Task: estimate the DFT-r2SCAN result for TiV2Ga (Ama2).
Answer: normalized volume derivative of the magnetic moment, (V/M)(dM/dV) 2.35 and bulk modulus −V(∂P/∂V) 125 GPa